| crystal | case | functional | remark | activation barrier (from the adsorbed state) [eV] | transition-state energy (relative to the separated reactants) [eV] | reverse barrier (from the adsorbed products) [eV] | overall barrier (largest rise from any state to a later one, desorption included) [eV] |
|---|---|---|---|---|---|---|---|
| hydroxylated (101) surface of α-cristobalite SiO2, 4.9 OH nm⁻², all single silanols | reaction O-H* + Si2Cl6 → O-Si(SiCl3)Cl2* + HCl (first ligand exchange; SiCl3 = trichlorosilyl), A = 1.63 nm² per surface cell | ωB97M-V//r²SCAN+rVV10 | r2SCAN+rVV10 missed its lab check on barriers | 0.80 | 0.14 | 0.97 | 0.80 |